{"compound": "Ni5Mn2Sb", "space_group": "#139", "method": "GGA-PBEsol", "B0 [GPa]": 187}